We ran r2SCAN+SOC on MoPt$_3$ [Pmmm] and found that its density of states N(E) averaged over approximately E$_F$ ± 0.2 eV is 0.694 states/eV per atom, its mean magnitude of the group velocity on the Fermi surface is 5.186 10⁵ m/s and its energy difference ΔE with respect to the Pmmn phase is 30.27 meV atom⁻¹. We ran vdW-DF-cx on YZnAl [P63/mmc] (-3.6% biaxial strain in the (0001) plane, other dimensions held) (remark: doubtful: the average over energy may be far from the value at the Fermi level itself, and can even change the other way) and found that its density of states N(E) averaged over approximately E$_F$ ± 0.2 eV is 0.565 states/eV per atom. When NiCu$_2$In$_3$ [P3m1] (in the NiAg$_2$In$_3$ lattice) is calculated with r2SCAN meta-GGA, the density of states N(E) averaged over approximately E$_F$ ± 0.2 eV is 0.434 states/eV per atom. When Ti$_5$Co$_3$ [P4/mmm] (under 3 GPa pressure) is calculated with DFT (PBEsol), the density of states N(E) averaged over approximately E$_F$ ± 0.2 eV is 0.871 states/eV per atom, the near-E$_F$ spin polarization is 0.32 % and the largest on-site spin moment is 0.369 μB.